{"compound": "beta1-Cu₃Al", "method": "phonons alone in r2SCAN, at 300 K", "r2SCAN electron mean free path at 300 K, including any spin-orbit correction [nm]": 16.7, "intrinsic (phonon-limited) resistivity ρ at 300 K [μΩ·cm]": 4.42}
{"compound": "CaMgAl₄C₄", "space_group": "P2/m", "system": "wavelength: 405, thickness: 400, diameter: 20, bias: 0.8, gap: HSE06, bands: semilocal, shift: -0.2", "method": "AMSET (on r2SCAN's bands)", "remark": "with an input set by hand", "μe in the photodiode [cm2/V·s]": 130.7, "hole mobility in the photodiode [cm2/V·s]": 49.2}
{"compound": "YAgTe₂", "space_group": "P3m1", "method": "HSE", "magnetic moment [μB per atom]": 0.00}
{"compound": "FeCo2Si6", "space_group": "I4/mmm", "method": "r²SCAN", "α_sol (flat surface) [%]": 40, "visible light transmission (VLT) at 10 nm film thickness [%]": 56, "quasi-static Q_LSPR (−ε1/ε2) at 555 nm": 0.00, "spectral reflectance at 555 nm [%]": 31}
{"compound": "barium dititanate (BaTi₂O₅)", "space_group": "Cmcm", "system": "(111) surface plane", "method": "r²SCAN", "E_surf [J/m^2]": 0.45}
{"compound": "Ge₄NbN₇", "space_group": "F4̄3m", "method": "r²SCAN", "shear modulus G [GPa]": 101, "Young's modulus of elasticity [GPa]": 260}
{"compound": "lead hexaboride (PbB₆)", "space_group": "Pm3̄m", "method": "r²SCAN", "shear modulus G [GPa]": 94, "Young's modulus of elasticity [GPa]": 234}
{"compound": "Ba₂Ca₂Zn₃As₃F₅", "space_group": "R3̄m", "method": "HSE06 with independent particles, at long wavelengths", "zero-frequency IPA birefringence from the HSE06 band structure": 0.069, "independent-particle refractive index n(λ → ∞) from the HSE06 band structure": 2.47}
{"compound": "InTiS₂(0001) surface", "space_group": "P6₃/mmc", "method": "r²SCAN", "remark": "perhaps lowered by a distortion", "E_surf [J/m^2]": 0.28}
{"compound": "Cs₂NdIO₆", "space_group": "Fm3̄m", "system": "gap: G0W0", "method": "derived from HSE06, and from the Bethe-Salpeter equation (on r2SCAN's bands, from G0W0's gap), with any spin-orbit correction", "optical gap (first bright exciton, SOC-corrected) [eV]": 4.35}
{"compound": "Zr₄O₅N₂", "space_group": "I4cm", "method": "r²SCAN", "κ_lat along the a axis at 300 K from the phonon Boltzmann equation in r2SCAN [W m-1 K-1]": 6.56, "b-axis lattice thermal conductivity at 300 K from the Boltzmann transport equation with r2SCAN [W m-1 K-1]": 6.56, "phonon thermal conductivity along the c axis at 300 K from r2SCAN Boltzmann transport calculations [W m-1 K-1]": 7.06, "thermal-conductivity-weighted median phonon mean free path at 300 K from r2SCAN BTE calculations [nm]": 87.6, "average LTC at 300 K excluding isotope scattering, from r2SCAN Boltzmann transport calculations [W m-1 K-1]": 6.76, "four-phonon scattering rate of heat-carrying phonons normalized to their total rate at 300 K (Boltzmann equation, r2SCAN functional) [%]": 4.4}
{"compound": "La₄Ge₃(310) surface", "space_group": "I4̄3d", "method": "r²SCAN", "E_surf [J/m^2]": 1.03}
{"compound": "SrPb₄Te₅", "space_group": "R3̄m", "method": "r2SCAN+rVV10", "B0 [GPa]": 43}
{"compound": "Tb₂MnVO₈", "space_group": "I4̄m2", "method": "r2SCAN+rVV10", "formation energy per atom [eV/atom]": -3.03}
{"compound": "BeGeP₂", "space_group": "Pna2₁", "method": "r²SCAN", "formation energy per atom [eV/atom]": -0.32}
{"compound": "ordered In₀.₅Ga₀.₅F₃", "space_group": "R3̄", "method": "HSE", "m*_DOS,e (HSE06) [m_e]": 0.51, "n-type Fermi surface complexity factor Nv*K* from HSE06": 1, "HSE06 conduction-band effective mass in the light-mass direction [m_e]": 0.48, "me* (HSE06, heaviest direction) [m_e]": 0.53, "assured n-type complexity factor calculated with the HSE06 hybrid functional": 1, "assured DOS mass md* for electrons from HSE06 [m_e]": 0.51}
{"compound": "thallium pentasulfide (Tl₂S₅)", "space_group": "P2₁2₁2₁", "method": "HSE", "calculated smallest direct gap [eV]": 2.55}
{"compound": "AuInSiTe₄", "space_group": "P222", "method": "r²SCAN", "volume [Å3/atom]": 32.8}
{"compound": "Cu₃In", "space_group": "P6₃/mmc", "method": "r²SCAN", "volume [Å3/atom]": 13.8}
{"compound": "strontium orthotellurate (Sr₃TeO₆)", "space_group": "P2₁/c", "method": "r2SCANh", "magnetic moment [μB per atom]": 0.00}
{"compound": "ordered Lu₂Hf₀.₅Ti₁.₅O₇", "space_group": "Cc", "method": "r2SCAN+U", "calculated smallest direct gap [eV]": 3.62}
{"compound": "BeAl4S7", "space_group": "C2/m", "method": "r²SCAN", "formation energy per atom [eV/atom]": -1.15}
{"compound": "Cu₂ZrO₄", "space_group": "I4₁/a", "method": "r2SCAN+U", "volume [Å3/atom]": 10.2}
{"compound": "Co₄Cr₂O₉", "space_group": "P3̄c1", "system": "temperature: 300", "method": "Boltzmann equation in the hybrid HSE06", "mean ratio of phonon linewidth to phonon frequency at 300 K from the Boltzmann equation with HSE06 force constants [%]": 0.34, "off-diagonal share of the lattice thermal conductivity at 300 K in an HSE06 BTE calculation [%]": 1.06}
{"compound": "Ni₂PtSn₄", "space_group": "R3̄m", "method": "r²SCAN", "volume [Å3/atom]": 19.1}
{"compound": "TaIrAl(001) surface", "space_group": "Cmcm", "method": "r²SCAN", "E_surf [J/m^2]": 2.42}
{"compound": "Hg2ZnIn6P5S4", "space_group": "I-4m2", "system": "gap: HSE06, wavelength: 193, period: 100, width: 30, height: 150", "method": "r2SCAN+rVV10, with independent particles", "film n at 193 nm": 1.68, "extinction coefficient k of the film at 193 nm": 2.16}
{"compound": "ordered ZnGe₀.₅Si₀.₅As₂", "space_group": "I4̄2m", "method": "HSE06+D3", "calculated smallest direct gap [eV]": 0.70, "bandgap calculated with spin–orbit coupling (SOC) [eV]": 0.44, "crystallographic density Dx [g/cm^3]": 5.18, "energy relative to the most stable decomposition products [meV atom⁻¹]": 38}
{"compound": "CdIn", "space_group": "P6₃/mmc", "method": "r2SCAN+rVV10, from the Fermi surface", "average plasma frequency [eV]": 7.72}
{"compound": "W₂Mn₃Si", "space_group": "P6₃/mmc", "method": "r²SCAN", "B0 [GPa]": 253}
{"compound": "ZnGa₂GeN₄", "space_group": "I4̄", "system": "temperature: 300", "method": "Boltzmann equation in PET-MAD, on a structure that the potential relaxed and DFT didn't", "coherence fraction κC/κL at 300 K (MLIP, BTE) [%]": 0.20, "4ph share of the total scattering rate of heat-carrying phonons at 300 K (phonon BTE with an ML potential) [%]": 3.6, "MLIP-BTE mean free path Λ50 at 50% thermal conductivity accumulation at 300 K [nm]": 305.4, "lattice thermal conductivity along the a axis at 300 K from the Boltzmann transport equation with a machine learning interatomic potential [W m-1 K-1]": 86.34, "κph,b (300 K, MLIP + BTE) [W m-1 K-1]": 86.34, "κL,c(300 K) from MLIP + phonon BTE [W m-1 K-1]": 83.51}
{"compound": "Rb4KTlCd2Ga2Se8", "space_group": "Pc", "method": "HSE", "calculated band-gap energy [eV]": 2.62}